DFT results

Formula; Space group; Case; Method; Remark; Result
Nb3W; No. 65; (010) slab; r²SCAN; -; specific surface energy 2.57 J m-2
LiAg3Si2O6; C2/m; -; r2SCAN+rVV10; -; "modulus of elasticity in shear 65 GPa; elastic modulus (E) 173 GPa"
La4O4(O2)3; No. 12; -; HSE06, on the structure from r2SCAN+rVV10; -; ε_∞ 4.63
YSbTe; P4/nmm; -; r2SCAN+rVV10; -; calculated band gap 0.00 eV
CaNb2O4; No. 57; -; HSE06; -; ε_s 11.8
AlCrO3; No. 161; element: Cr; PBEsol+U+V (U and V by linear response); -; PBEsol+U+V max. site moment 2.51 μB
Li3SrN3; No. 1; (021) slab; r²SCAN; may be polar; specific surface energy 0.72 J m-2
K2SnNb3O9; Pmm2; -; r²SCAN; -; root mean square Fermi velocity 3.70 10⁵ m/s
Fe2F9; No. 155; (10-10) slab; r2SCAN+U; -; specific surface energy 0.22 J m-2
Sr3Si4As; No. 166; -; r2SCAN+rVV10; -; "modulus of elasticity in shear 29 GPa; elastic modulus (E) 75 GPa"
Tc2OsN; P-6m2; -; r²SCAN; -; "ρ 14.04 g/cc; cohesive energy 6.53 eV per atom; density of states at the Fermi level 0.469 per eV per atom"
ordered Mg0.5Cd0.5Sb2; No. 22; temperature: 300; Boltzmann equation in PET-MAD, on a structure that the potential relaxed and DFT didn't; -; "average κ_L at 300 K (MLIP, BTE) 2.39 W/m·K; MLIP-BTE lattice thermal conductivity κ_L in the best-conducting direction at 300 K 2.71 W/m·K; smallest principal value of the MLIP-based BTE lattice thermal conductivity tensor at 300 K 2.04 W/m·K; lattice thermal conductivity anisotropy ratio κ_max/κ_min at 300 K (BTE, machine-learned potential) 1.33; directionally averaged lattice thermal conductivity κ_L of the isotopically pure crystal at 300 K from the phonon BTE with an ML potential 2.41 W/m·K; average phonon linewidth-to-frequency ratio at 300 K from the Boltzmann transport equation with a machine-learned interatomic potential 1.49 %"